amorphous In-Ga mixed oxide with a molar In-to-Ga ratio of 3:1, O atom (bonded to 1 In and 2 Ga; 3.05 Å from the defect) at an O vacancy (charge 0; the missing O was bonded to 2 In and 1 Ga; nearest metals Ga at 1.6 Å, In at 2.2 Å, In at 2.6 Å, Ga at 3.0 Å and In at 3.6 Å) by HSE06 on r²SCAN geometries (remark: such values missed their lab check; a learned potential made the glass) => C_Q(¹⁷O) 5.31 MHz
gas-phase dissociative electron attachment e⁻ + MgCl(SMe) → Mg(SMe) + Cl⁻ by CCSD(T)//ωB97X-D3(BJ) (remark: not checked against measurements) => thermodynamic threshold energy at 0 K 1.26 eV
(100) surface of Si0.5Ge0.5 whose dimers each carry OH on silicon and H on germanium, on alternate sides of the row, etch step (*Ge)(*GeH)(*Si)Si(OH) + H2O(g) + H2O(g) → (*GeH)(*Si)Si(OH)2 + *GeH + H2O(g) (H2O breaking the Si-Ge back bond, with a second H2O as the proton's relay), Si site, nearest neighbors before the step: O 1.66 Å, Si 2.36 Å, Ge 2.39 Å, Ge 2.47 Å, bond broken: 2.39 Å, cell area: 1.22 nm² by rev-vdW-DF2//r²SCAN+rVV10 (remark: r2SCAN+rVV10 missed its lab check on barriers; a higher saddle may lie on the way; a lower path may exist; one random arrangement of the alloy) => energy barrier from the adsorbed reactants to the transition state 1.67 eV, TS energy relative to isolated reactants 0.38 eV, activation energy of the reverse reaction starting from the adsorbed products 1.23 eV
AlSb in F-43m, Fe on Al's site by HSE06 hybrid DFT (remark: spin-orbit coupling matters here, and is left out; less sure for a partly filled d or f shell; this method missed its lab check) => (0/-1) defect level above the top of the valence band 0.32 eV, (0/-1) defect level below the bottom of the conduction band 1.44 eV
aqueous equilibrium [Ce(H2O)9]⁴⁺ + H2PO4⁻ ⇌ [Ce(H2PO4)(H2O)8]³⁺ + H2O, ligand, in any protonation state: phosphate by ωB97M-V/SMD//B3LYP-D4 with no outer waters (remark: this method missed its lab check; the method's mean absolute error on like measurements is 8.1 log units) => log10 K_assoc at T = 25 °C 11.5, standard Gibbs free energy of reaction at 25 °C -65.9 kJ mol⁻¹
substitutional lithium on an tantalum site in a-Ta2N, unweighted average over sites by PBEsol on r²SCAN geometries (remark: not checked against measurements; a learned potential made the glass) => substitution energy relative to bulk Li and bulk Ta 0.55 eV
ZrMoSi in No. 62, relaxed using the r2SCAN functional, b the shortest axis and c the longest by DFT (PBEsol) => ρλ along the a axis at constant λ 17.0 ×10⁻¹⁶ Ω m², ρ₀λ product along b (constant mean free path approximation) 24.7 ×10⁻¹⁶ Ω m², resistivity–mean free path product for transport along c, constant-λ approximation 20.5 ×10⁻¹⁶ Ω m², resistivity-mean free path product ρλ in the constant-λ approximation (from the orientationally averaged conductivity) 20.3 ×10⁻¹⁶ Ω m²
alpha-quartz SiO2 in P3221, As on Si's site next to interstitial H, net spin 1 μB at charge -1 and 0 μB at charge -2, in a metastable form at charge -1 by DD-r²SCAN + one-dimensional multiphonon theory with HSE06 coupling (remark: one charge is never the lowest (negative U); the pair isn't bound at some charges; one vibration describes it poorly; the repulsion is overstated; depends on where the coupling is taken; such values missed their lab check badly, and real capture can be far faster) => σ_n(T = 300 K) for direct multiphonon capture of an electron at a defect of charge -1 8.7e-22 cm²
reaction Ir(EtCp)(chd)* → Ir(cyclo[CH2CHCHCHCHCH])(EtCp)* + H* on Ir(211), chd: 1,3-cyclohexadiene by rev-vdW-DF2 (remark: this method puts whole depositions too far uphill) => reaction energy with each species adsorbed separately -1.30 eV
capacitor at V = 0 (film: wurtzite Al0.67Sc0.33N (0001), both electrodes: HfN (111) with Hf termination), monodomain ordered-alloy ferroelectric (zigzag minority-cation chains) 8 cation layers thick, B1 HfN constrained to its in-plane lattice, abrupt interfaces by r²SCAN+rVV10 (remark: not checked against measurements) => second in-plane principal strain ε_2 of the electrode lattice-matched to the film (tension positive) 2.0 %, principal strain ε_max of the electrode constrained to the film lattice (negative if compressive) 2.5 %
monoclinic HfO2 in P21/c, Re on Hf's site, net spin 1 μB at charge +2 and 2 μB at charge +1 by HISS (remark: the host also self-traps holes; such values missed their lab check) => luminescence band width at 0 K for capture of a hole by the defect with charge +1 0.52 eV
interstitial H near the interface of Al2O3 on As-terminated In0.5Ga0.5As(001), in In0.5Ga0.5As at a distance of 1.6 Å from its lower As-terminated (001) interface with Al2O3 (no. 2), 1-fold As-coordinated at q = +1, 1-fold at q = -1 by HISS (remark: one site in one model; not converged with the cell's size; the same calculation in HSE06 missed its lab check) => defect transition level (+1/-1) above E_V of In0.5Ga0.5As 0.70 eV